DFT results

gas-phase reaction TaI4 → TaI3 + I / ωB97M-V//PBE0-D3(BJ) / BDE at 298 K: 279.9 kJ/mol / reaction Gibbs free energy at 298 K and 1 bar: 235 kJ/mol / reaction Gibbs free energy at 500 K and 1 bar: 204 kJ/mol / reaction Gibbs free energy at 700 K and 1 bar: 172 kJ/mol